1. bare noncrystalline HfO2, methoxo(methyl)bis(methylcyclopentadienyl)hafnium adsorbed, at a gas pressure of 10 Pa, in a 1.19 nm² simulation cell: transition-state theory on rev-vdW-DF2//r2SCAN+rVV10 (remark: this method missed its lab check on desorption; crowded by its periodic images; one patch of a glass that a learned potential made; the adsorbed molecule has a nearly broken bond) log10 of the equilibrium fractional coverage by the intact molecule at 250 °C, ignoring reactions 0.0
2. bare TiN(100) surface, reaction [C8H17O3P]H* + Ru(EtCp)2 → [C8H17O3P]Ru(EtCp)* + EtCpH (Ru(EtCp)2 = bis(ethylcyclopentadienyl)ruthenium) at a full inhibitor layer of octylphosphonic acid (bound by OctPO3H2 → PC8H18O3* + ½ H2; 5.0 per nm²), 1.78 nm² supercell: rev-vdW-DF2//r2SCAN+rVV10 (remark: not checked against measurements; from a constrained structure, not a true saddle; its electronic state is in doubt) ΔE‡ (from the adsorbed state) 8.48 eV